Calculated properties

wurtzite gallium nitride, boron–arsenic defect pair (BGa–AsN), charge +1, spin 1/2, about Cs symmetry, nucleus: As with 1 B at 2.22 Å and 3 Ga at 2.30 to 2.31 Å, part of the defect and with the most spin by PBEsol on HSE06 geometries (remark: the isotropic part lacks core polarization; in a test radical the isotropic part was over 25% off the all-electron value) → isotropic hyperfine coupling to arsenic-75 117 MHz, axial component T of the As-75 hyperfine tensor (A∥ = a$_{iso}$ + 2T) 130 MHz
zinc-blende GaAs (space group F-43m), B on Ga's site next to a vacancy of Ga, charge 0, spin 3/2, about Cs symmetry, nucleus: As with 4 Ga at 2.45 to 2.47 Å, 8.35 Å from the atom with the most spin by DD-PBE0 on HSE06 geometries (remark: the ground state is unsure; the isotropic part lacks core polarization) → isotropic hyperfine coupling to arsenic-75 8.90 MHz, axial component T of the As-75 hyperfine tensor (A∥ = a$_{iso}$ + 2T) 5.37 MHz